Simulation summary

Task: estimate the r2SCAN+rVV10 with HSE06 band edges result for the LaPt2 (110)/La3TaO7 (001) interface (remark: this method failed a lab check: a barrier's change between two metals on one substrate).
Answer: Schottky barrier Φ_n 1.26 eV and Schottky barrier Φ_p 3.67 eV

Task: estimate the r2SCAN+rVV10 with HSE06 band edges result for the Rh (111)/HfO2 (100) (polar orthorhombic hafnia type) interface.
Answer: Schottky barrier Φ_n 2.46 eV

Q: What does r2SCAN+rVV10 with HSE06 band edges give for Fm-3m Cu(100) on Ia-3 Ho2O3(110) (remark: this method failed a lab check: a barrier's change between two metals on one substrate; 4f levels left out)?
A: The Schottky barrier Φ_n is 2.08 eV and the Schottky barrier Φ_p is 3.46 eV.

Q: What does r2SCAN+rVV10 with HSE06 band edges give for ZrC (100)/1L MoSSe (S side down) (remark: this method failed a lab check: a barrier's change between two contacts, against spectra)?
A: The Schottky barrier Φ_n is 0.166 eV and the Schottky barrier Φ_p is 1.78 eV.

Task: estimate the r2SCAN+rVV10 with HSE06 band edges result for the Bi (0001)/orthorhombic BaTiO3 (010) interface (remark: this method failed a lab check: a barrier's change between two metals on one substrate).
Answer: Schottky barrier Φ_n 0.565 eV and Schottky barrier Φ_p 2.95 eV

Q: What does r2SCAN+rVV10 with HSE06 band edges give for the Pd (111)/rock salt-type NaCl (110) interface?
A: The Schottky barrier Φ_n is 3.05 eV.

Task: estimate the r2SCAN+rVV10 with HSE06 band edges result for the YPd3 (111)/Ta2O5 (100) interface (remark: this method failed a lab check: a barrier's change between two metals on one substrate).
Answer: Schottky barrier Φ_n 0.419 eV and Schottky barrier Φ_p 4.27 eV

Q: What does r2SCAN+rVV10 with HSE06 band edges give for the YRh2 (110)/CdTe (110) interface (remark: this method failed a lab check: a barrier's change between two metals on one substrate)?
A: The Schottky barrier Φ_n is 0.269 eV and the Schottky barrier Φ_p is 1.02 eV.

Q: What does r2SCAN+rVV10 with HSE06 band edges give for Ag(111) on ZnTiO3(0001) (ilmenite structure)?
A: The Schottky barrier Φ_n is 2.33 eV.

Task: estimate the r2SCAN+rVV10 with HSE06 band edges result for the Ag (111)/ZnAs2 (100) interface (remark: this method failed a lab check: a barrier's change between two metals on one substrate).
Answer: Schottky barrier Φ_n 0.577 eV and Schottky barrier Φ_p 0.303 eV

Task: estimate the r2SCAN with hybrid band edges result for an amorphous Ta0.8Si0.2O2.06N0.23 gate dielectric on 4H-SiC (remark: a learned potential made the glass; this method failed a lab check: barrier for electrons).
Answer: conduction band lineup (Ta0.8Si0.2O2.06N0.23 measured from 4H-SiC) 0.196 eV

Task: estimate the r2SCAN with HSE06 band edges result for the interface between Sc3Si5 and GaP (110) (remark: this method failed a lab check: a barrier's change between two contacts on one III–V crystal; this method failed a lab check: a barrier's change between two nitrides or other such compounds on Si or Ge).
Answer: Schottky barrier Φ_n 0.985 eV and Schottky barrier Φ_p 1.25 eV